Computed values

3C-silicon carbide, interstitial hydrogen atom, 3C phase, defect charge -1, point group Td
functional: RPBE at r2SCAN's lattice
average H–Si bond length over 4 bonds to the defect H: 1.816 Å